When Pt₇Sn (Fm-3m, #225) is calculated with WC, the formation energy is -0.2 eV per atom.
When BaSr2As2 (P-3m1) is calculated with GGA-PBEsol, the formation energy is -1.1 eV per atom.